Calculated properties

PBE+D3(BJ) gives WMoSe₄ in P6̄m2, #187 (under biaxial strain of -1.2% in the (0001) plane) an E_strained − E_unstrained of 4.295 meV per atom and an average of the two in-plane principal stresses (tension taken as positive) of -2.853 GPa. PET-MAD-S 1.6+D3(BJ) (machine-learned potential) gives Ga4TeSe3 in P-3m1 (+2.25% shear strain between [11-20] and [0001]) an E_strained − E_unstrained of 0.343 meV per atom and a τ of 0.187 GPa. PET-OMat-S (machine-learned potential) predicts that NiAs-type MnSe (+0.5% uniaxial strain parallel to [11̄00]) has an E_strained − E_unstrained of 0.112 meV per atom and a σ_uniaxial (tensile > 0) of 0.359 GPa. DFT-r2SCAN gives a freestanding sheet of GaTe (uniaxial strain of +3% in the sheet plane, transverse to the shortest primitive vector) an E_strained − E_unstrained of 5.871 meV per atom and a uniaxial stress as force per unit width (positive for tension) of 1.815 N/m. rev-vdW-DF2 gives PbSnS3 in R3m (+0.8% biaxial strain in the (0001) plane) an E_strained − E_unstrained of 0.626 meV per atom and an average of the two in-plane principal stresses (tension taken as positive) of 0.499 GPa. rigid-ion Morse (force field) gives GeSiO₄ in P6₃, #173 (-1.5% uniaxial strain parallel to [0001]) (remark: doubtful) an E_strained − E_unstrained of 2.137 meV per atom and a σ_uniaxial (tensile > 0) of -2.410 GPa. PBEsol+SOC predicts that Pb2SSe in P4/mmm (+1.2% biaxial strain in the (110) plane) has an E_strained − E_unstrained of 3.518 meV per atom and an average of the two in-plane principal stresses (tension taken as positive) of 1.725 GPa. DFT-PBE predicts that YbMg₂Bi₂ in P3̄m1, #164 (under biaxial strain of +1.2% in the (0001) plane) (remark: 4f levels left out) has an E_strained − E_unstrained of 2.127 meV per atom and an average of the two in-plane principal stresses (tension taken as positive) of 0.936 GPa.